DFT results

MnGeCl4 (No. 12) was studied in DD-r2SCANH, where its calculated widest DOS gap near the Fermi level E_F equals 4.736 eV, its calculated occupied-unoccupied gap equals 4.736 eV and its largest atomic spin magnetic moment equals 4.642 μ_B. Within r2SCAN meta-GGA, the (11-20) facet of barium strontium platinum silicide BaSrPtSi (No. 160) (6.4 Å thick film) is found to have a work function φ of 2.61 eV. The (100) facet of Pd-Ag compound Pd5Ag7 (No. 12) (6.4 Å thick film) was studied in WC (remark: doubtful), where its density of states N(E) averaged over approximately E_F ± 0.2 eV equals 0.475 states/eV per atom. Within HISS+SOC, the (010) facet of Pd-Au-Al compound PdAu4Al (No. 38) (8.0 Å thick film) is found to have a calculated E_gap of 0.00 eV. Within r2SCAN meta-GGA, the (100) facet of gadolinium gold silicide GdAu2Si2 (No. 139) (6.3 Å thick film) is found to have a surface formation energy of 1.24 J/m^2. Li_Ag in AgAsO3 (No. 148) (1/8 substitution) was studied in HSE06 hybrid DFT, where its calculated widest DOS gap near the Fermi level E_F equals 2.447 eV and its calculated occupied-unoccupied gap equals 2.447 eV. Within r2SCAN+rVV10, the manganese tin telluride MnSn4Te5 (No. 79) (remark: not the ground state) is found to have a calculated E_gap of 0.00 eV. Within HSE06+D3, a 2D form of YSI (No. 59) (2L) (remark: doubtful) is found to have an electron effective mass of 0.54 m_e. The (001) surface of La2NiAgZn (P21/m) (6.9 Å film) was studied in r2SCAN meta-GGA, where its average nearest-neighbor distance equals 2.631 Å, its vertical distance between the film's topmost and bottommost nuclei equals 4.752 Å and its smallest interatomic separation equals 2.436 Å. Within DFT-LDA, the (11-20) facet of Ba-Ir-In compound BaIrIn2 (No. 160) (9.3 Å thick film) (remark: doubtful: it includes the strain energy of another functional's geometry) is found to have a surface formation energy of 0.99 J/m^2. Lu4Te3O4 (C2/m) was studied in r2SCAN meta-GGA (remark: doubtful: the k-mesh, or the interpolation on it, may be too coarse), where its optical transition energy (median) equals 1.371 eV. The (010) facet of barium nickel germanide BaNiGe (No. 62) (4.2 Å thick film) was studied in r2SCAN meta-GGA, where its calculated E_gap equals 0.31 eV. the (100) Al5P2As3 surface (No. 5) (13.3 Å thick film) was studied in HSE06 hybrid DFT, where its surface formation energy equals 1.63 J/m^2. Within HSE06 hybrid DFT, Ga_Si in MgCu2SiS4 (No. 121) (1/4 substitution) (remark: doubtful: it includes the strain energy of another functional's geometry) is found to have a substitution energy E_sub of 1.01 eV. the Fe-Ir-Zn compound Fe2Ir3Zn (No. 123) was studied in GGA-PBEsol, where its density of states N(E) averaged over approximately E_F ± 0.2 eV equals 0.908 states/eV per atom, its spin polarisation in the vicinity of the Fermi level equals 2.64 %, its G_VRH equals 131.8 GPa, its aggregate Young's modulus Y (VRH) equals 338.5 GPa, its C11 equals 484.1 GPa and its C12 equals 113.9 GPa. Within HSE06 hybrid DFT, Co_Ru in lithium lanthanum ruthenium oxide LiLa2RuO6 (No. 12) (1/4 substitution) (remark: not the ground state) is found to have a calculated widest DOS gap near the Fermi level E_F of 0.819 eV, a calculated occupied-unoccupied gap of 0.236 eV, a total magnetic moment per cell of 9 μ_B and a largest atomic spin magnetic moment of 1.787 μ_B. Sb_Ga^× (site 1 of 3) in indium gallium antimonide In4Ga3Sb7 (No. 8) (42 atoms/cell) was studied in DFT-LDA (remark: doubtful), where its total magnetic moment per cell equals 0.444 μ_B and its largest atomic spin magnetic moment equals 0.119 μ_B. Within r2SCAN meta-GGA, the Ir-Cu compound IrCu (No. 70) is found to have a B_0 of 262 GPa. Within GGA-PBEsol, the (110) surface of Ir2Ni (Immm) (13.0 Å film) is found to have a surface formation energy of 2.48 J/m^2. Within HSE06 hybrid DFT, the Y-Pd-Al compound YPdAl (No. 62) is found to have a calculated E_gap of 0.00 eV. Within PET-OMat-S+D3(BJ) (machine-learned potential), In2SeS (No. 186) is found to have a ΔE_f of -0.54 eV per atom. Within GGA-PBEsol, Cu6Ru6Nb3Ir (P3m1) is found to have a mean atomic volume of 13.5 Å³ per atom. K2Ag2ZrTe4 (C2) was studied in r2SCAN meta-GGA, where its cell length a equals 6.470 Å, its b equals 14.75 Å and its cell length c equals 6.461 Å. Within r2SCAN meta-GGA, the (010) facet of niobium titanium vanadium oxide Nb2TiVO8 (No. 44) (10.0 Å thick film) (remark: doubtful: a label or description may not fit the structure that was computed) is found to have a density of states N(E) averaged over approximately E_F ± 0.2 eV of 0.165 states/eV per atom, a spin polarisation in the vicinity of the Fermi level of 82.76 % and a largest atomic spin magnetic moment of 1.899 μ_B.